compound  symmetry  case  theory  remark  result  measured
LaH3  No. 225  -  DFT (PBEsol)  -  atomic volume 10.4 Å^3/atom  -
VHfSi  No. 129  Zr_Hf center, doped with 12.5% zirconium  DFT (PBEsol)  -  electronic density of states near the Fermi level (within about 0.4 eV) 0.478 states/eV per atom  -
SnRb2O2  No. 19  -  PBEsol+D3(BJ)  -  theoretical direct gap Eg,dir 2.269 eV  -
PtSTe  P-3m1  neutral Pt vacancy (next to 6 Te), 24-atom cell, from the pure elements  PBE+D3(BJ)  -  E_form 1.67 eV  -
W2TiCN2  No. 187  -  PET-MAD-S 1.6 (machine-learned potential)  -  bulk elastic modulus 274 GPa  -
δ′-NbN  P63/mmc  (10-10) surface, 7.7 Å film  DFT (PBEsol)  -  work function φ 3.66 eV  NbN (phase not stated): work function = 3.92 eV
ordered Ge0.25Si0.75O2  No. 71  (001) slab, 9.1 Å thick  DFT (PBEsol)  -  electron affinity (EA) 5.29 eV  -
B1 LiBr  -  (001) slab, 16.2 Å thick  HSE06@PBE  -  electron affinity (EA) 1.29 eV  -
SnGe4STe4  No. 160  (11-20) slab, 6.3 Å thick  r2SCAN meta-GGA  -  IP 4.78 eV  -
Al4GaAsSb4  Cm  -  r2SCAN meta-GGA  -  theoretical energy band gap 1.00 eV  -
ordered Sn0.75Ge0.25Te  No. 160  -  DFT (PBEsol)  -  atomic volume 30.2 Å^3/atom  -
Ge4SnSiN8  P1  -  DFT (PBE)  -  me* 0.20 m_0  -
TaCu2LaBa2O8  No. 123  N_O center (2-fold site), 1 out of 16  SevenNet-0 (machine-learned potential)  -  ΔE_sub 4.82 eV  -
SnNaN  No. 186  (11-20) slab, 8.3 Å thick  r2SCAN meta-GGA  doubtful: it includes the strain energy of another functional's geometry  surface energy 0.91 J/m^2  -
4H-Ge  -  (0001) slab, H-passivated thin film, t = 13.3 Å  LAK  -  IP 4.58 eV  -
BiSb3SeTe5  -  atomically thin sheet  r2SCAN meta-GGA  -  electron affinity (EA) 4.23 eV  -